First-principles data

r2SCAN meta-GGA run on UEuS2 (space group P4/nmm) finished: calculated band gap = 0.00 eV
HSE06 hybrid DFT run on Sc2Ba4Si2O11 (space group R-3m) finished: calculated band gap = 5.89 eV
HSE06 hybrid DFT run on IrSi2 (space group Pbca) finished: calculated band gap = 0.00 eV
HSE06 hybrid DFT run on MgBa2Te3 (space group Pnma) finished: calculated band gap = 2.27 eV